Calculated properties

Within hybrid DFT (HSE06), SnTiZn₂O₆ (R3) is found to have a theoretical band-gap energy of 4.38 eV.
Within DFT (r2SCAN), MgHgTe2 (Pmn21) (at 1 GPa) is found to have a theoretical band-gap energy of 1.03 eV.
Within HISS, VTi₂Si₂ (P4/mbm) (uniaxial strain ∥ [110]: +1%) is found to have a theoretical band-gap energy of 0.00 eV.
When unstrained HfSiO4 (amorphous) is measured, the band gap is 6.0 eV. Within DFT (PBEsol), hafnon (HfSiO₄) (+2% (100) biaxial strain, out-of-plane dimension fixed) is found to have a theoretical band-gap energy of 5.17 eV.
Within HSE03, GaNiTi (P6̄2m) is found to have a theoretical band-gap energy of 0.00 eV.
FePdPt2 (P4/mmm) (-0.75% uniaxial strain along [110]) was studied in hybrid DFT (HSE06), where its theoretical band-gap energy equals 0.00 eV.
SnHgLi₂SeTe₃ (Cm) (uniaxial strain ∥ [010]: +1.6%) was studied in hybrid DFT (HSE06), where its theoretical band-gap energy equals 1.19 eV.
Within DFT (PBEsol), W₃Ru₂C₂N₃ (P6̄m2) is found to have a theoretical band-gap energy of 0.00 eV.
Within r²SCAN+D4, AlGaIn₂N₄ (P3m1) is found to have a theoretical band-gap energy of 0.84 eV.
Within HISS+SOC, GaPtSc (P6̄2m) is found to have a theoretical band-gap energy of 0.00 eV.
Experimentally, unstrained AlN (zincblende, F-43m) has a band gap of 5.34 eV. zinc-blende AlN (uniaxial strain ∥ [110]: -3%) was studied in GW (G0W0@HSE06), where its theoretical band-gap energy equals 5.14 eV.
ZnCdMgO₃ (P3m1) (uniaxial strain ∥ [11̄00]: -0.75%) was studied in DFT (PBEsol), where its theoretical band-gap energy equals 0.51 eV.
Measurements on unstrained ZnS (β, F-43m) find a band gap of 3.6 eV (0 K). 15R-ZnS (R3m) (-4.5% uniaxial strain along [1-100]) was studied in hybrid DFT (HSE06), where its theoretical band-gap energy equals 3.30 eV.
Zn₃NCl₂I (Pm) was studied in hybrid DFT (HSE06), where its theoretical band-gap energy equals 2.60 eV.
Mg2Pd3Sb (P-3m1) (+1.2% biaxial strain in the (0001) plane) was studied in HSEsol, where its theoretical band-gap energy equals 0.00 eV.
Ir₂As₂TeSe (P2₁) was studied in GW (G0W0@HSE06), where its theoretical band-gap energy equals 1.53 eV.